compound  space group  theory  result
BaLaPt2Zn2  P-3m1, No. 164  DFT-r2SCAN  electric field gradient (EFG) Vzz at platinum nuclei 20.9 ×10²¹ V/m²; platinum electric field gradient (EFG) asymmetry parameter 0.00
Y3AgAu  Cmcm  DFT-r2SCAN  electric field gradient (EFG) Vzz at gold nuclei -2.19 ×10²¹ V/m²; gold electric field gradient (EFG) asymmetry parameter 0.33; unsigned quadrupole coupling constant (QCC) of Au 29.0 MHz; max. NQR freq. (Au) 14.7 MHz